Computed values

HSE06 run on cadmium germanium nitride (space group I-42d, #122), point defect Sb_Ge finished: (0/+1) thermodynamic transition level above the valence band edge = 2.01 eV, (0/+1) thermodynamic transition level below the conduction band edge = 0.02 eV
HSE06 run on rhombohedral lanthanum aluminium oxide (space group R-3c, #167), point defect Zr_La finished: (0/+1) thermodynamic transition level above the valence band edge = 4.52 eV, (0/+1) thermodynamic transition level below the conduction band edge = 0.92 eV, (-1/0) thermodynamic transition level above the valence band edge = 5.40 eV, (-1/0) thermodynamic transition level below the conduction band edge = 0.03 eV
r2SCAN run on (GaxAg1−x)2O3 (x = 0.75) (space group C2/m, #12), substitutionally disordered alloy (remark: The cell didn't keep the structure that is given, since its atoms moved up to 0.9 Å from their sites, so its values are those of a distorted form) finished: ΔE_f = -1.47 eV per atom
r2SCAN run on RbCuO (space group I4/mmm), Cu and Rb on each other's sites, charge: 0 (remark: ends as another defect, in which an exchanged atom lies far from the site that it was given) finished: formation energy of a close antisite pair = 2.37 eV